First-principles data

formula	case	method	Si-H distance (bond to the leaving group) [Å]	magnitude of the imaginary frequency [cm-1]
second transition state in the aqueous cleavage of the Si-H bond of SiH(SiH3)F-H (a cluster model of silicon) by HF	3 further explicit waters, etchant at 1 mol/L, associative path; at this point: Si-H breaks and H transfer	B3LYP-D4/C-PCM	1.787	915